DFT results

Within DFT-LDA, CaGeO3 in its defect-pyrochlore form (stress σ = 0) (remark: not checked against measurements; the defect-pyrochlore cell's phonons weren't tested) is found to have a relative phase energy E − E(perovskite) of 1299.4 meV per formula unit.

The reaction O-WF5* + SiH4 → O-WHF4* + SiH3F (ligand swap with a co-reactant; following O-H* + WF6 → O-WF5* + HF; the grafted W is bonded to one O of the surface) on α-cristobalite SiO2(101) with 4.9 single silanols per nm² (1.63 nm² cell) was studied in ωB97M-V//r²SCAN+rVV10 (remark: not checked against measurements), where its adsorption energy before reaction, E(adsorbed) − E(separated) equals -0.29 eV, its energy of reaction between isolated reactants and isolated products equals 0.26 eV, its overall reaction energy at the best site found, separated reactants to separated products equals 0.19 eV, its E(adsorbed products) − E(separated reactants), before desorption equals 0.00 eV and its product desorption energy equals 0.26 eV.

the Si-O bond-breaking step for hydrogen silsesquioxane (cluster model SiH(OH)2-OSiH3) reacting with H3PO4 in water (plus 3 explicit H2O, etchant conc. 1 M, proceeding associatively) was studied in B3LYP-D4/C-PCM (remark: this method missed its lab check), where its increase in Gibbs energy at 25 °C across the pair of points setting the barrier in ωB97M-V equals 69.9 kJ/mol.

Within HSE06 hybrid DFT, interstitial C in zinc-blende SiGe [F-43m] (an ordered alloy, net spin 0 μB at charge 0 and 1 μB at charge -1) (remark: from an extrapolated curve; such barriers missed their lab check, and real ones can be far lower) is found to have a classical hole trapping barrier from configuration-coordinate potential energy curves, defect charge -1 before capture of 0.91 eV.

diffusion of the interstitial H along the Σ5 (210)[001] symmetric tilt grain boundary in diamond-cubic Si (charge -1) was studied in HSE06 hybrid DFT (remark: not checked against measurements; no finite-size charge correction), where its migration activation energy E_a,m parallel to [001] equals 0.78 eV, its migration activation energy E_a,m parallel to [1-20] equals 1.02 eV and its lowest activation energy for migration along the boundary minus that in the bulk equals 0.32 eV.

Within r2SCAN meta-GGA, an O atom (bonded to 1 In and 4 Zn at 1.98 to 2.45 Å) in amorphous In-Zn oxide (In:Zn = 1:3) (defect-free, quenched sample 2) (remark: such values missed their lab check; a learned potential made the glass) is found to have a ¹⁷O quadrupolar coupling constant C_Q of 3.36 MHz and a quadrupolar asymmetry of 0.67.

Within r²SCAN+rVV10//rev-vdW-DF2, the CH(SiH3)CHCHCHCH ring adsorbed on the silicon-terminated (10-11) face of hexagonal MoSi2 (remark: the same calculation in rev-vdW-DF2 missed its lab check on binding energies) is found to have a harmonic ΔG_ads at 200 °C, 10 Pa of 0.02 eV, a harmonic ΔG_ads at 300 °C, 10 Pa of 0.30 eV and a harmonic ΔG_ads at 400 °C, 10 Pa of 0.57 eV.

Within ωB97X-D3(BJ), the metathesis reaction Rh(CH2CHCH2)3 + SiH2Cl2 → RhH(CH2CHCH2)2 + SiHCl2CH2CHCH2 in the gas phase is found to have a d(Rh–H) of the new bond in the first product of 1.52 Å, a Rh–H Mayer bond order in the first product (new bond) of 0.86, a net atomic charge of Rh in the first product by Hirshfeld partitioning of 0.29 e, a d(Si–C) of the new bond in the second product of 1.86 Å, a Mayer bond order of the new Si-C bond in the second product of 1.08 and a Hirshfeld charge of the silicon atom in the second product of 0.36 e.